DFT results

Within r2SCAN meta-GGA, a La<sub>Hf</sub>-C<sub>O</sub> pair in monoclinic hafnium oxide (space group P2<sub>1</sub>/c, #14) (defect charge +3, O site with CN = 3, host d(O–Hf) = 2.04–2.14 Å) (remark: such values missed their lab check) is found to have an initial-state O 1s ΔBE referenced to the defect-free host (1 atom, distance to defect center 4.0 Å, algebraic minimum over 2 nonequivalent sites at that distance) of 0.27 eV, an initial-state ΔE<sub>B</sub>(O 1s) w.r.t. perfect crystal (one atom at r = 4.0 Å from defect center, higher-valued of 2 site types at this r) of 0.89 eV, a defect-induced change in the 1s binding energy of one oxygen atom 4.5 Å from the center of the defect (initial-state model, relative to the perfect crystal) of 0.98 eV and a defect-induced change in the 1s binding energy of one oxygen atom 4.6 Å from the center of the defect (initial-state model, relative to the perfect crystal) of 0.87 eV.